Calculated properties

| Formula | Symmetry | Functional | CIE L* | Color coordinate a* | CIELAB b* | Chroma in the CIE L*a*b* colour space |
|---|---|---|---|---|---|---|
| orthorhombic Cu5Ca2Si3 | Ibam, no. 72 | r²SCAN | 83 | -2 | 18 | 18 |